Calculated properties

| Compound | System | Theory | Remark | Initial-state O 1s binding-energy shift (relative to its element's mean in the defect-free film) [eV] | Initial-state O 1s binding-energy shift (relative to the same atom without the defect) [eV] |
|---|---|---|---|---|---|
| amorphous In-Ga-Zn oxide (In:Ga:Zn = 1:4:1) | O atom (bonded to 2 Ga and 1 Zn; 3.05 Å from the defect) at interstitial H (charge +1; as a hydroxyl; nearest metals Zn at 2.5 Å, Ga at 2.5 Å, Ga at 2.6 Å, Zn at 2.6 Å and Ga at 2.7 Å) | DFT-r2SCAN | not checked against measurements; a learned potential made the glass; without the cell's charged background, about 0.2 eV higher per unit of positive charge; with the core hole its sign may differ | -0.34 | 0.04 |
| amorphous In-Zn-O with In:Zn = 1:3 | O atom (bonded to 1 In and 2 Zn; 2.99 Å from the defect) at an O vacancy with one H 3.0 Å away (charge -1; as H on metal; the missing O was bonded to 1 In and 3 Zn; the metals nearest to the vacant site are Zn at 1.4 Å, Zn at 1.5 Å, In at 2.1 Å, Zn at 2.5 Å and Zn at 3.2 Å) | DFT-r2SCAN | not checked against measurements; a learned potential made the glass; it may ionize in a larger cell; metals trap two of the electrons, and in HSE06 such forms are almost never as stable as charge +1; without the cell's charged background, about 0.2 eV higher per unit of positive charge; with the core hole its sign may differ | -0.25 | -0.01 |